* Sr2ZnAs2 (space group Cmc21), at 300 K: r2SCAN+rVV10 force from third-order IFCs as % of that from second-order IFCs at classical thermal displacements 18, % of heat-carrying phonon scattering from 4ph processes 10, percent of lattice heat conduction due to interband phonon tunneling 12
* Ca3Al3TaSi2O14 (space group P321), at 300 K: r2SCAN meta-GGA force from third-order IFCs as % of that from second-order IFCs at classical thermal displacements 14, % of heat-carrying phonon scattering from 4ph processes 21, percent of lattice heat conduction due to interband phonon tunneling 41
* MnTiO4 (space group P21/c, #14), at a temperature of 600 K: r2SCAN+U force from third-order IFCs as % of that from second-order IFCs at classical thermal displacements 19, % of heat-carrying phonon scattering from 4ph processes 12, percent of lattice heat conduction due to interband phonon tunneling 15
* GaGeSe (space group R-3m, #166), at a temperature of 600 K: r2SCAN+rVV10 force from third-order IFCs as % of that from second-order IFCs at classical thermal displacements 23, % of heat-carrying phonon scattering from 4ph processes 13, percent of lattice heat conduction due to interband phonon tunneling 1
* Be3Mn4Ge3O12S (space group P-43n), at 600 K: r2SCAN+U force from third-order IFCs as % of that from second-order IFCs at classical thermal displacements 23, % of heat-carrying phonon scattering from 4ph processes 11, percent of lattice heat conduction due to interband phonon tunneling 12
* GeSe (germanium selenide) (space group R-3m, #166), at a temperature of 300 K: r2SCAN+rVV10 force from third-order IFCs as % of that from second-order IFCs at classical thermal displacements 20, % of heat-carrying phonon scattering from 4ph processes 7, percent of lattice heat conduction due to interband phonon tunneling 2
* FeNbO3F (space group P21/m, #11), at a temperature of 300 K: r2SCAN+U force from third-order IFCs as % of that from second-order IFCs at classical thermal displacements 15, % of heat-carrying phonon scattering from 4ph processes 15, percent of lattice heat conduction due to interband phonon tunneling 19
* Sr3SF3 (space group R-3, #148), at a temperature of 300 K: r2SCAN meta-GGA force from third-order IFCs as % of that from second-order IFCs at classical thermal displacements 21, % of heat-carrying phonon scattering from 4ph processes 5, percent of lattice heat conduction due to interband phonon tunneling 7
* CoGe (cobalt monogermanide) (space group Pnma, #62), at a temperature of 600 K: r2SCAN meta-GGA force from third-order IFCs as % of that from second-order IFCs at classical thermal displacements 22, % of heat-carrying phonon scattering from 4ph processes 13, percent of lattice heat conduction due to interband phonon tunneling 3
* CuCr5Se8 (space group F-43m, #216), at a temperature of 300 K: r2SCAN meta-GGA force from third-order IFCs as % of that from second-order IFCs at classical thermal displacements 20, % of heat-carrying phonon scattering from 4ph processes 6, percent of lattice heat conduction due to interband phonon tunneling 4
* LiCaSb (space group Pnma, #62), at a temperature of 600 K: r2SCAN meta-GGA force from third-order IFCs as % of that from second-order IFCs at classical thermal displacements 27, % of heat-carrying phonon scattering from 4ph processes 14, percent of lattice heat conduction due to interband phonon tunneling 8
* V5O12 (space group C2, #5), at a temperature of 300 K: r2SCAN+U force from third-order IFCs as % of that from second-order IFCs at classical thermal displacements 16, % of heat-carrying phonon scattering from 4ph processes 33, percent of lattice heat conduction due to interband phonon tunneling 37